DFT results

crystal, space group, method, remark, result
KLi₅F₆, C2/m, HSEsol, doubtful, direction-averaged hole mass m_h (harmonic mean) 4.000 mₑ
ordered Mg₀.₂₅Zn₀.₇₅Se, P3m1, DFT-PBEsol, -, direction-averaged hole mass m_h (harmonic mean) 0.295 mₑ; isotropic shear modulus μ (Hill approximation) 23.34 GPa; Hill-averaged Young's modulus 61.93 GPa; elastic stiffness constant C11 93.88 GPa; elastic stiffness constant C12 46.00 GPa
Li₂HgGeS₂Te₂, Fmm2, DFT-r2SCAN, doubtful, direction-averaged hole mass m_h (harmonic mean) 0.684 mₑ
Ca₂LaTaO₆, C2/m, TM, -, direction-averaged hole mass m_h (harmonic mean) 2.270 mₑ